* α-cristobalite SiO2(101) slab bearing 4.9 single silanols (≡Si-OH) per square nanometer of surface, band of the Si-O stretch of OH bonded to Hf and Si (one mode per cell) at the reacting site after the step Ge-O-H* + Hf(NMe2)4 → Ge-O-Hf(NMe2)3* + HNMe2 (earlier: GeCl4 binds at O-H and loses Cl as HCl, then H2O replaces the grafted group's Cl with OH, releasing HCl (three times)), 1.6 nm² per periodic cell: r2SCAN+rVV10 (remark: such values missed their lab check in r2SCAN+rVV10; the product may have lower forms) harmonic frequency ω 880 cm⁻¹, harmonic frequency with H replaced by D 884 cm⁻¹